DFT results

HSE run on magnetoplumbite-type lead hexaaluminate finished: computed electronic band gap = 5.78 eV
r²SCAN run on TiNiCu (space group I4mm) finished: computed electronic band gap = 0.00 eV
r2SCAN+rVV10 run on KSr9Cu9P9 (space group R3m) finished: computed electronic band gap = 0.00 eV
HSE run on AuTlS₂ (space group #63) finished: computed electronic band gap = 1.22 eV
HSE run on enargite-type copper(I) tetrathiophosphate finished: computed electronic band gap = 2.48 eV
HSE06+D3 run on ThTi6S14 (space group R-3) finished: computed electronic band gap = 1.09 eV
HSE run on Mo₃Nb₄Rb₄O₁₄ (space group #174) finished: computed electronic band gap = 1.87 eV
HSE run on SrAcAlTiO6 (space group P4/nmm) finished: computed electronic band gap = 4.65 eV